Simulation summary

SiClN(CH3)2_ads → SiN(CH3)2_ads + Cl_ads on silicon-terminated NbSi2(10-12) was studied in harmonic transition-state theory on RPBE//rev-vdW-DF2, where its 200 °C forward rate constant, log10(k/s⁻¹) equals 7.6, its 300 °C forward rate constant, log10(k/s⁻¹) equals 8.6, its 400 °C forward rate constant, log10(k/s⁻¹) equals 9.4 and its lg(k_rev/s⁻¹) at 300 °C, site-normalised, unit coverages equals 1.6.
An O atom (bonded to 1 In and 2 Ga; 3.92 Å from the defect) at interstitial H (charge +1; as a hydroxyl; nearest metals Ga at 2.5 Å, In at 2.7 Å, Zn at 2.7 Å, In at 2.9 Å and Ga at 2.9 Å) in amorphous In-Ga-Zn oxide (In:Ga:Zn = 1:2:1) was studied in DFT-r2SCAN (remark: not checked against measurements; a learned potential made the glass; without the cell's charged background, about 0.2 eV higher per unit of positive charge; with the core hole its sign may differ), where its initial-state O 1s core-level shift (CLS) from the mean O binding energy in the defect-free film equals 0.14 eV and its initial-state ΔBE(O 1s) vs. the same atom without the defect equals -0.07 eV.
Within r²SCAN+rVV10, the reaction O-H* + MoOCl4 → O-MoOCl3* + HCl on amorphous Si2N2O functionalized with NH2 at 1.7/nm², OH at 3.4/nm² and NH at 3.4/nm² (1.18 nm² cell) (remark: its edge-sharing tetrahedra may be unusually reactive; one patch of a glass that a learned potential made; the slab has a lower form) is found to have a r(Mo–O) for the bond formed, product structure of 1.84 Å.
the gas-phase reaction Pt(MeCp)Me3 + HF → Pt(MeCp)Me2F + CH4 was studied in transition-state theory on r²SCAN-D4//PBE0-D3(BJ) (remark: not checked against measurements; the barrier from the reactants' complex may be much higher), where its log10 of the reaction frequency per molecule (s⁻¹) in 100 Pa of co-reactant at 200 °C equals -9.7, its log10 of the reaction frequency per molecule (s⁻¹) in 100 Pa of co-reactant at 300 °C equals -7.5 and its log10 of the reaction frequency per molecule (s⁻¹) in 100 Pa of co-reactant at 400 °C equals -6.0.
the loss of I from Al(CH3CH(CH2)CH3)2I* to form Al(CH3CH(CH2)CH3)2* + I* on the Al3Sc(111) facet with a mixed aluminum–scandium top layer was studied in harmonic transition-state theory on optB88-vdW//rev-vdW-DF2 (remark: the same calculation in rev-vdW-DF2 missed its lab check on barriers; an adsorbate has partly split), where its 200 °C forward rate constant, log10(k/s⁻¹) equals 12.0, its 300 °C forward rate constant, log10(k/s⁻¹) equals 12.1 and its 400 °C forward rate constant, log10(k/s⁻¹) equals 12.1.
The band of the symmetric As-H stretch of AsH2 bonded to Si (one mode per cell) at the reacting site after the step AsH3(g) → AsH2* + H* (at the two atoms of one dimer (bare Si and bare Si)) on clean Si0.5Ge0.5(001)-2×1 (2.5 nm² cell) was studied in DFT-PBEsol (remark: the product may have lower forms), where its harmonic wavenumber equals 2047 cm-1.
gaseous Si(OEt)⁻ (triplet, anion of: ethoxosilicon) was studied in ωB97X-D3(BJ), where its zero-point energy equals 1.896 eV.
COOH* → CO2* + H* on Al/Ni-terminated NiAl(110) was studied in rev-vdW-DF2, where its length of the breaking O-H bond in the transition state equals 1.27 Å, its TS imaginary mode frequency with a frozen slab (absolute value) equals 1299 cm-1, its net charge on the adsorbate at the saddle point (Bader partitioning) equals -1.26 e and its ZPE correction to E_a,fwd equals -0.21 eV.
CHCHC(O)CHC* + O* → CCHC(O)CHC* + OH* on Ru(0001) was studied in rev-vdW-DF2 (remark: this method missed its lab check), where its activation energy relative to the separately adsorbed reactants equals 1.49 eV.
the reaction CH3CH2CH2C* → CH3CH2CHC* + H* on Al-terminated RuAl(100) was studied in rev-vdW-DF2 (remark: this method missed its lab check), where its activation energy from the adsorbed reactant equals 0.56 eV.
An O atom (in C2CoNO3; bonded to C; one of 2 alike) of reacted Co(CO)3(NO) (split into C2CoNO3 (on Co and Si) and CO (on Co)) on Si-terminated bare CoSi2(111) surface (outermost trilayer Si-Co-Si) (coverage 0.91 per nm²) was studied in r²SCAN+rVV10 (remark: other products may be lower), where its bonded O–C distance equals 1.14 Å and its vertical distance above the highest heavy atom of the adsorbate-free surface equals 3.1 Å.
Within r²SCAN on r²SCAN+rVV10 geometries, a surface N atom (bonded to 2 H and Si, and to W of the adsorbate; donating 2 H bonds to N; 0.1 Å below the adsorbate-free surface's top heavy atom) beside intact adsorbed WF6 on β-Si3N4(0001) surface with 6.0 NH2 and 6.0 NH groups per nm² (coverage 0.67 per nm²) is found to have a Q_Bader of N (ground state) of -1.56 e and a final-state partial charge on N from Bader analysis, including the charge of the core hole of -1.43 e.